Calculated properties

crystal & space group & system & expt. & functional & remark & result \\
\hline
Bi4NiLa2 & P-4m2, tetragonal & - & - & DFT-r2SCAN & - & crystallographic density D_x 9.35 g/cm^3; energy relative to the most stable decomposition products 13 meV per atom; E_coh 3.83 eV/atom; DOS(E_F) 0.60 per eV per atom \\
HfDy2O5 & P-1, triclinic & - & - & DFT-HSE06 & 4f levels left out & calculated energy gap 5.61 eV \\
wurtzite cobalt(II) oxide & - & - & CoO (cubic, Fm-3m): Young's modulus 186 GPa (polycrystal, 293 K); CoO (rock salt, Fm-3m): shear modulus 72 GPa (single crystal, 300 K, Hill average from single-crystal constants, resonance) & r²SCAN+U & - & G-modulus 35 GPa; Young's modulus of elasticity 97 GPa \\
double perovskite MnNiSm2O6 & - & - & - & DFT-r2SCAN & - & crystallographic density D_x 7.61 g/cm^3; energy relative to the most stable decomposition products -45 meV per atom \\
ScSm3O6 & R-3, rhombohedral & - & - & DFT-r2SCAN & - & K_0 149 GPa \\
Sn2Mo & P6222, hexagonal & (10-11) surface & - & DFT-r2SCAN & - & E_vac − E_F 4.27 eV \\
Ac3InSe6 & Cmc21 & - & - & r²SCAN+rVV10 & - & formation enthalpy -1.95 eV/atom \\
Pt2Pd3La & Cmmm, orthorhombic & (131) surface & - & DFT-r2SCAN & - & E_vac − E_F 4.42 eV \\
AlB2-type zirconium diboride & P6/mmm, hexagonal & - & density 6.11 g/cm³ (theoretical density), cohesive energy 484.15 kcal/mol (derived from the formation enthalpy) & r²SCAN+rVV10 & - & crystallographic density D_x 6.10 g/cm^3; E_coh 7.28 eV/atom; DOS(E_F) 0.091 per eV per atom \\
YRbTe2 & P63/mmc, hexagonal & - & - & r²SCAN+rVV10 & - & volume per atom 36.8 A^3/atom \\
Al10ZnO16 & R3m, rhombohedral & - & - & r²SCAN+rVV10 & - & G-modulus 115 GPa; Young's modulus of elasticity 293 GPa \\
GdMgGa & P-62m & - & - & DFT-r2SCAN & - & formation enthalpy -0.54 eV/atom \\